Formula; Symmetry; System; Method; Remark; Result
Pd9CuIn2; P4/mmm; neutral In-on-Pd antisite (site 1 of 4), 24-atom cell; DFT (LDA); -; DOS within ~0.4 eV of E_F 0.773 states/eV per atom
Al6PAs3Sb2; P3m1; neutral As vacancy (site 1 of 3), 48-atom cell, from the pure elements; r2SCAN+rVV10; doubtful: it includes the strain energy of another functional's geometry; formation energy E_f 4.10 eV
Ti2Pd3; Cmcm; (110) surface, 8.9 Å film; DFT-HSE06; -; work function 3.94 eV
TaMo11Ir4; P1, #1; distant pair; PET-OMat-S (machine-learned potential); -; E_int of the pair (< 0 for attraction) -0.012 eV